First-principles data

Formula & Symmetry & Theory & Remark & Ratio of the largest to the smallest principal lattice thermal conductivity at room temperature calculated with r2SCAN & Smallest principal value of the lattice thermal conductivity tensor at room temperature calculated with the r²SCAN functional [W m-1 K-1] & Average κ_L at room temperature (BTE, r2SCAN) [W m-1 K-1] \\
\hline
ordered Hg0.25Cd0.75O & #31 & Boltzmann equation in r²SCAN & without scattering by electrons & 1.53 & 1.50 & 1.81 \\